First-principles data

Q: What does harmonic transition-state theory on rev-vdW-DF2 give for the decomposition step of surface-bound cyclic C(CH2CH3)CH2CH2CH2CHCH to cyclic C(CH2CH3)CH2CH2CHCHCH plus adsorbed H on Ru(10-11) (remark: this method missed its lab check on barriers)?
A: The log10 k_fwd (s⁻¹) at 200 °C is 13.0, the log10 k_fwd (s⁻¹) at 300 °C is 13.0, the log10 k_fwd (s⁻¹) at 400 °C is 13.0 and the log10(k_rev/s⁻¹) at 300 °C, per site at unit coverages is 6.8.

Q: What does harmonic transition-state theory on rev-vdW-DF2 give for the reaction CO* → C* + O* on Mo(110) precovered with 10.7 O per nm² (1.12 nm² cell) (remark: this method missed its lab check on clean surfaces' barriers; the layer has a lower arrangement that the search missed; the layer rearranges into a higher form than its reference, and a lower one may exist)?
A: The log10 k_fwd (s⁻¹) at 200 °C is 0.7, the log10 k_fwd (s⁻¹) at 300 °C is 2.6, the log10 k_fwd (s⁻¹) at 400 °C is 3.9 and the log10(k_rev/s⁻¹) at 300 °C, per site at unit coverages is -9.0.